Zr5Te4 (space group I4/m), Fe substituting for Zr (12-fold site), 1 in 15 / r2SCAN / cell parameter a 10.79 Å / cell length c 3.875 Å / average nearest-neighbor distance at the 12-coordinate dopant site 3.088 Å / change in average atomic volume -1.463 %
H₆AlO₄I (space group C2/c, #15) / r2SCAN / cell parameter a 9.580 Å / cell length c 5.192 Å
Au₂In₃ (space group P6₃/mmc, #194) / r2SCAN / cell parameter a 4.488 Å / cell length c 13.34 Å / mass per unit volume 10.54 g/cm3 / mean nearest-neighbour (NN) spacing 2.811 Å / smallest interatomic separation 2.777 Å
Pd₉Cu₂Zn (space group P4/mmm, #123) / r2SCAN / cell parameter a 3.860 Å / cell length c 11.48 Å
Sr₃Ta₂TiO₉ (space group P3̄m1, #164) / r2SCAN / cell parameter a 5.650 Å / cell length c 6.924 Å
KYTe₂ (space group R3̄m, #166), Sb-on-Te substitution, 1 in 14 / r2SCAN / cell parameter a 4.471 Å / cell length c 24.73 Å / average nearest-neighbor distance at the 6-coordinate dopant site 3.290 Å / change in average atomic volume -0.071 %
Lu₂S₂Te (space group Immm, #71), Cl-on-S substitution, 1 in 10 / r2SCAN / cell parameter a 4.063 Å / cell length b 5.289 Å / cell length c 12.95 Å / average nearest-neighbor distance at the 4-coordinate dopant site 2.809 Å / change in average atomic volume -1.155 %
Sr2TcO4, (001) film, about 13 Å thick / PBEsol / cell parameter a 3.834 Å / mean nearest-neighbour (NN) spacing 2.146 Å / z_max − z_min of the atomic positions 10.60 Å
HfNiAl (space group P6̄2m, #189), Ag-on-Ni substitution (6-fold site), 1 in 9 / r2SCAN / cell parameter a 6.861 Å / cell length c 3.462 Å / average nearest-neighbor distance at the 6-coordinate dopant site 2.538 Å / change in average atomic volume 2.154 %
Cd5ZnSe6 (space group P1) / r2SCAN / cell parameter a 4.270 Å / cell length b 6.993 Å / cell length c 11.36 Å
Pb₄SnS₅ (space group C2/m, #12) / r2SCAN+rVV10 / cell parameter a 7.239 Å / cell length b 4.179 Å / cell length c 17.23 Å
Zr₂TiGeO₈ (space group Cmm2, #35) / HSE06 / cell parameter a 6.601 Å / cell length b 6.613 Å / cell length c 6.182 Å
GaS (space group R3̄m, #166), Rh-on-Ga substitution, 1 in 14 / r2SCAN+rVV10 / cell parameter a 3.609 Å / cell length c 22.97 Å / average nearest-neighbor distance at the 4-coordinate dopant site 2.343 Å / change in average atomic volume -0.071 %
ZrCu2Si2 (space group Fmmm) / r2SCAN / cell parameter a 5.295 Å / cell length b 5.297 Å / cell length c 10.17 Å / mass per unit volume 6.394 g/cm3 / mean nearest-neighbour (NN) spacing 2.424 Å / average distance from Cu to its 8 nearest neighbors 2.493 Å
bcc W / r2SCAN / cell parameter a 3.168 Å / mass per unit volume 19.20 g/cm3 / mean nearest-neighbour (NN) spacing 2.744 Å / average distance from W to its 8 nearest neighbors 2.744 Å [measured: a = 3.17 Å (bcc, 298 K), density 19.3 g/cm³ (bcc, wire)]
MoSeTe (space group P3̄m1, #164) / r2SCAN+rVV10 / cell parameter a 3.418 Å / cell length c 27.32 Å
TlInSe, (100) film, about 11 Å thick (on the ordered crystal's own axes) / PBEsol / cell parameter a 4.194 Å / cell length b 7.595 Å / mean nearest-neighbour (NN) spacing 2.927 Å / z_max − z_min of the atomic positions 8.750 Å
Hg₅Zn₃Te₈ (space group P1, #1) / r2SCAN / cell parameter a 4.515 Å / cell length b 10.13 Å / cell length c 11.97 Å
ScGa₂Al₃N₆ (space group P3m1, #156), O-on-N substitution (site 4 of 6), 1 in 18 / r2SCAN / cell parameter a 3.181 Å / cell length c 15.69 Å / average nearest-neighbor distance at the 4-coordinate dopant site 2.044 Å / change in average atomic volume 0.792 %
Ti7WC6N2 (space group Pm), Hf substituting for Ti (site 1 of 7), 1 in 14 / r2SCAN / cell parameter a 5.298 Å / cell length b 3.059 Å / cell length c 10.15 Å / average nearest-neighbor distance at the 6-coordinate dopant site 2.224 Å / change in average atomic volume 1.565 %
Ti3SiGe2 (space group P63/mmc), Ta substituting for Ti (next to 6 Ge), 1 in 18 / r2SCAN / cell parameter a 3.582 Å / cell length c 18.61 Å / average nearest-neighbor distance at the 6-coordinate dopant site 2.604 Å / change in average atomic volume 0.226 %
Ta4Ir (space group I4/m) / r2SCAN / cell parameter a 7.183 Å / cell length c 3.326 Å / mass per unit volume 17.73 g/cm3 / mean nearest-neighbour (NN) spacing 2.802 Å / smallest interatomic separation 2.802 Å
Al (space group I4/mmm, #139), substitutional Au dopant, 1 in 36 / r2SCAN / cell parameter a 2.814 Å / cell length c 4.024 Å / average nearest-neighbor distance at the 12-coordinate dopant site 2.834 Å / change in average atomic volume 0.072 %
PbSe₂ (space group Pnnm, #58) / PBEsol / cell parameter a 5.666 Å / cell length b 7.336 Å / cell length c 4.458 Å
Hf3NbAl8 (space group Cm) / r2SCAN / cell parameter a 9.038 Å / cell length b 5.218 Å / cell length c 9.045 Å
Mn₂₃C₆ (space group Fm3̄m, #225), Si-on-C substitution, 1 in 6 / PBEsol (remark: doubtful) / cell parameter a 10.36 Å / average nearest-neighbor distance at the 8-coordinate dopant site 2.223 Å / change in average atomic volume 3.607 %
L12-ordered Au₃Cu / r2SCAN / cell parameter a 4.012 Å [measured: a = 3.985 Å (cP4)]
CdAl₄As₄Se (space group R3m, #160), Ge-on-As substitution (site 1 of 4), 1 in 16 / r2SCAN / cell parameter a 4.046 Å / cell length c 50.61 Å / average nearest-neighbor distance at the 4-coordinate dopant site 2.516 Å / change in average atomic volume 0.290 %
InAlTe3 (space group R3m), Ga substituting for Al, 1 in 7 / r2SCAN+rVV10 / cell parameter a 4.167 Å / cell length c 30.64 Å / change in average atomic volume 5.670 %
Ta3PbS6 (space group P63/mcm), Sb substituting for Ta (site 1 of 2), 1 in 12 / r2SCAN / cell parameter a 5.867 Å / cell length c 14.80 Å / average nearest-neighbor distance at the 6-coordinate dopant site 2.723 Å / change in average atomic volume 1.113 %
AgBC₄N₄ (space group P4̄3m, #215), Re-on-Ag substitution, 1 in 4 / r2SCAN / cell parameter a 5.655 Å / average nearest-neighbor distance at the 4-coordinate dopant site 1.938 Å / change in average atomic volume -4.551 %
defect chalcopyrite CdAl₂Se₄, Mg-on-Al substitution (site 1 of 2), 1 in 10 / r2SCAN / cell parameter a 5.796 Å / cell length c 10.90 Å / average nearest-neighbor distance at the 4-coordinate dopant site 2.553 Å / change in average atomic volume 0.453 %